VNbSe4 (space group Cmmm) (-1% biaxial strain in the (001) plane) was studied in GGA-PBE, where its D(E) averaged from about 0.2 eV below to about 0.2 eV above E_F equals 0.722 states/eV per atom, its DOS spin polarization near E_F equals 18.61 % and its largest single-site spin moment (m_max) equals 0.617 Bohr magnetons.